| compound | case | theory | remark | result |
|---|---|---|---|---|
| the gas-phase reaction CH3C(O)OH + Si(OH)3(Si(OH)3) → SiH(OH)3 + Si(OH)3(OC(O)(CH3)) | second reactant: a molecular model of an oxygen vacancy, which is an Si-Si bond; surface modeled: silica | ωB97X-D3(BJ) | - | H-Si distance (new bond in the first product) 1.48 Å; H-Si Mayer bond order (new bond in the first product) 0.96; Si-O distance (new bond in the second product) 1.70 Å; Si-O Mayer bond order (new bond in the second product) 1.05; Hirshfeld charge on the Si in the second product 0.58 e |
| gas-phase reaction H2O + Si(OH)3(Si(OH)3) → SiH(OH)3 + Si(OH)4 | second reactant: a molecular model of an oxygen vacancy, which is an Si-Si bond; surface modeled: silica | ωB97X-D3(BJ) | - | H-Si distance (new bond in the first product) 1.48 Å; H-Si Mayer bond order (new bond in the first product) 0.96; Si-O distance (new bond in the second product) 1.64 Å; Si-O Mayer bond order (new bond in the second product) 1.25; Hirshfeld charge on the Si in the second product 0.57 e |
| transition structure for MoO(SiH3)(OH)Cl2 formation by gas-phase addition of SiH4 to MoO2Cl2 | singlet path | ωB97X-D3(BJ) | - | H-Si distance (breaking bond) 1.89 Å; H-Si Mayer bond order (breaking bond) 0.26; Mo-Si distance (forming bond) 2.73 Å; Mo-Si Mayer bond order (forming bond) 0.68; H-O distance (forming bond) 1.26 Å; H-O Mayer bond order (forming bond) 0.41 |
| the transition state of the gas-phase addition MoOCl3 + SiH4 → Mo(SiH3)(OH)Cl3 | doublet path | ωB97X-D3(BJ) | - | H-Si distance (breaking bond) 2.00 Å; H-Si Mayer bond order (breaking bond) 0.26; Mo-Si distance (forming bond) 2.64 Å; Mo-Si Mayer bond order (forming bond) 0.72; H-O distance (forming bond) 1.25 Å; H-O Mayer bond order (forming bond) 0.46 |
| RuO4 + SiH4 → RuO2(SiH3O)(OH) (addition, gas phase) | - | ωB97X-D3(BJ) | - | H-Si distance (broken bond, in the product) 3.79 Å; H-Si Mayer bond order (broken bond, in the product) 0.00; H-O distance (new bond in the product) 0.97 Å; H-O Mayer bond order (new bond in the product) 0.93; Si-O distance (new bond in the product) 1.67 Å; Si-O Mayer bond order (new bond in the product) 1.02 |
| the gas-phase reaction CoCp(CO) + SiH(OSiH3)3 → CoH(Si(OSiH3)3)Cp(CO) | second reactant: a molecular model of a hydride; surface modeled: silica | ωB97X-D3(BJ) | the bond is only partly broken in the product | H-Si distance (broken bond, in the product) 1.95 Å; H-Si Mayer bond order (broken bond, in the product) 0.26; Co-H distance (new bond in the product) 1.47 Å; Co-H Mayer bond order (new bond in the product) 0.65; Co-Si distance (new bond in the product) 2.17 Å; Co-Si Mayer bond order (new bond in the product) 0.78 |
| transition structure for W(SiH3)(OH)F4 formation by gas-phase addition of SiH4 to WOF4 | singlet path | ωB97X-D3(BJ) | - | H-Si distance (breaking bond) 1.92 Å; H-Si Mayer bond order (breaking bond) 0.31; W-Si distance (forming bond) 2.74 Å; W-Si Mayer bond order (forming bond) 0.66; H-O distance (forming bond) 1.23 Å; H-O Mayer bond order (forming bond) 0.42 |
| gas-phase reaction CH3CH2SH + Si(OH)3(Si(OH)3) → SiH(OH)3 + Si(OH)3(SCH2CH3) | second reactant: a molecular model of an oxygen vacancy, which is an Si-Si bond; surface modeled: silica | ωB97X-D3(BJ) | - | H-Si distance (new bond in the first product) 1.48 Å; H-Si Mayer bond order (new bond in the first product) 0.96; Si-S distance (new bond in the second product) 2.11 Å; Si-S Mayer bond order (new bond in the second product) 1.18; Hirshfeld charge on the Si in the second product 0.48 e |